Calculated properties

When triclinic Rh$_{4}$Ir$_{6}$NiRu (space group P$\bar{1}$) is calculated with PET-OMat-S (machine-learned potential), the B$_{0}$ is 289 GPa.

When triclinic C$_{6}$H$_{23}$N$_{3}$NiO$_{7}$Se (space group P$\bar{1}$) is calculated with rVV10, the B$_{0}$ is 20 GPa.

We ran PET-OMAD-S (machine-learned potential) on hexagonal NbRuGe (space group P$\bar{6}$m2) and found that its B$_{0}$ is 208 GPa.

In the lab, CsCl (phase not stated) shows a bulk modulus of 18.2 GPa (298 K, adiabatic, from single-crystal elastic constants, ultrasonic). When rock-salt CsCl (space group Fm-3m) is calculated with GGA-PBEsol, the B$_{0}$ is 15 GPa.

When tetragonal RhNi$_{3}$Al$_{4}$ (space group P4/mmm) is calculated with r²SCAN, the B$_{0}$ is 185 GPa.

When cubic TiTaFeNi (space group F$\bar{4}$3m) is calculated with MACE-MPA-0 (machine-learned potential), the B$_{0}$ is 174 GPa.

When Hg2Mg4SeTe5 (space group P3m1) is calculated with GGA-PBEsol, the B$_{0}$ is 39 GPa.

We ran PET-OMat-S (machine-learned potential) on Ru5RhCo10 (space group C222) and found that its B$_{0}$ is 153 GPa.

When cubic ZrGa$_{6}$ (space group Fm$\bar{3}$m) is calculated with DFT-LDA, the B$_{0}$ is 84 GPa.

We ran PET-OMat-S (machine-learned potential) on Mn2Ni3 (space group R-3m) and found that its B$_{0}$ is 191 GPa.

We ran r²SCAN on La6Co2Mn (space group P-31m) and found that its B$_{0}$ is 25 GPa.

We ran SevenNet-l3i5 (machine-learned potential) on orthorhombic Fe$_{3}$Co$_{3}$Pt$_{2}$ (space group Fmmm) and found that its B$_{0}$ is 246 GPa.

When Li2SnO3 (space group Cmc21) is calculated with GGA-PBEsol, the B$_{0}$ is 60 GPa.

When trigonal Sr$_{3}$Ga$_{3}$Ge$_{2}$TaO$_{14}$ (space group P321) is calculated with MACE-MPA-0 (machine-learned potential), the B$_{0}$ is 86 GPa.

We ran PET-OMat-S (machine-learned potential) on Ta4Mo2C3 (space group P3m1) (on the lattice of Ta4Cr2C3) and found that its B$_{0}$ is 332 GPa.

When cubic AlYZn$_{2}$ (space group Fm$\bar{3}$m) is calculated with PET-OMAD-S (machine-learned potential), the B$_{0}$ is 75 GPa.